Simulation summary

formula; symmetry; lab value; theory; remark; result
MgZnSe₂; Cm; -; HSE; -; "calculated direct band gap 3.00 eV; calculated fundamental gap including spin–orbit effects 2.86 eV; calculated smallest direct gap including spin–orbit coupling (SOC) 2.86 eV"
Dy₃TaO₇; C222₁; -; HSE; 4f levels left out; "calculated direct band gap 5.36 eV; calculated fundamental gap including spin–orbit effects 5.02 eV; calculated smallest direct gap including spin–orbit coupling (SOC) 5.26 eV"
Rb₃Ho₂YSe₆; C2/m; -; HSE; 4f levels left out; calculated direct band gap 3.27 eV
α-ZrNI; Pmmn; -; HSE; -; "calculated direct band gap 2.19 eV; calculated fundamental gap including spin–orbit effects 2.02 eV; calculated smallest direct gap including spin–orbit coupling (SOC) 2.02 eV"
Ra₂Cu₃O₄Cl₂; I4/mmm; -; HSE; -; calculated direct band gap 2.99 eV
gamma-Bi₂MoO₆; -; band gap = 2.7 eV (aurivillius); HSE; -; "calculated direct band gap 3.24 eV; calculated fundamental gap including spin–orbit effects 3.20 eV; calculated smallest direct gap including spin–orbit coupling (SOC) 3.23 eV"
AgCuF₄; C2/c; -; r2SCAN+U; -; calculated direct band gap 0.83 eV
Ho₂CrO₆; C2/c; -; HSE; 4f levels left out; calculated direct band gap 3.05 eV
MnGeTeO6; P-31c; -; HSE; -; "calculated direct band gap 3.35 eV; calculated fundamental gap including spin–orbit effects 3.35 eV"
Ba₅Ir₂O₉; P321; -; HSE; -; "calculated direct band gap 1.53 eV; calculated fundamental gap including spin–orbit effects 1.54 eV; calculated smallest direct gap including spin–orbit coupling (SOC) 1.54 eV"
Au₂ScO₄; C2/c; -; HSE; -; "calculated direct band gap 1.84 eV; calculated fundamental gap including spin–orbit effects 1.75 eV"
Li₃BaTcN₃; R-3; -; r²SCAN; -; calculated direct band gap 0.91 eV
CrV₅O₁₂; C2; -; HSE; -; calculated direct band gap 2.11 eV
C₂₂H₂₄Cl₄Cu₂N₆S₂; P-1; -; HSE; -; calculated direct band gap 3.28 eV
Tl5Nb2S4Br9; Immm; -; HSE; -; "calculated direct band gap 2.62 eV; calculated fundamental gap including spin–orbit effects 2.55 eV; calculated smallest direct gap including spin–orbit coupling (SOC) 2.60 eV"
CsZnPO4; Pna21; -; HSE; -; "calculated direct band gap 5.97 eV; calculated fundamental gap including spin–orbit effects 5.97 eV"